Computed values

Task: estimate the r²SCAN result for a (130)-oriented surface of LaY2S4 [Cmcm].
Answer: work function 2.5 eV

Q: What does r²SCAN give for Hf10Ga3PbSnC6 [P3m1]?
A: The computed band gap is 0.0 eV.

Q: What does HSE06 give for Th3Ni3Sb4 [I-43d]?
A: The computed least direct gap is 1.21 eV.

Q: What does a search for surface states (r²SCAN+rVV10) give for Be3TeSe2 [Cmc21] (face: (0 1 0))?
A: The computed part of the gap that surface states fill is 0.27 eV, the computed reach of filled surface states into the gap is 0.00 eV and the computed reach of empty surface states into the gap is 0.27 eV.

Task: estimate the r²SCAN+rVV10 result for V(Se) (q = 0) in AgIn3As2Se2 [P-4m2] (Se-rich).
Answer: formation energy 2.2 eV

Task: estimate the r²SCAN result for Ra4ThO6 [R-3c].
Answer: bulk modulus 66 GPa

Task: estimate the r²SCAN result for YNi3Rh3As4 [P-6m2].
Answer: density 9.05 g/cm³, cohesive energy 4.81 eV/atom and states at Fermi level 0.336 per eV per atom

Q: What does r²SCAN+rVV10 give for Sr3Po2Br2 [R-3m]?
A: The bulk modulus is 31 GPa.

Q: What does the study of adsorption in HSE06+D4 (starting from r²SCAN's structures) give for a (100)-oriented surface of Bi2SbO6 [C2/c] (slab: large)?
A: The adsorption energy of OH by HSE06+D4 is 2.31 eV.

Task: estimate the PBE0 result for Ni6V2O9 [P-31m].
Answer: computed least direct gap 3.68 eV, density 6.09 g/cm³ and energy above competing phases 47 meV/atom

Task: estimate the QSGW result for Li4GaAl3O8 [R-3m].
Answer: computed band gap 10.3 eV

Q: What does r²SCAN give for kesterite Cu2ZnSnS4?
A: The energy of the cheapest swap of two unlike atoms is 0.24 eV.